Simulation summary

Q: What does B3LYP-D4/C-PCM with no outer waters give for aqueous [Pt(C2H3O2)2(H2O)2] (square planar, singlet, ligand bound by 2 carboxyl O; ligand, in any protonation state: acetate)?
A: The bond length from Pt to the ligand's carboxyl O is 2.021 Å and the bond length from Pt to water is 2.060 Å.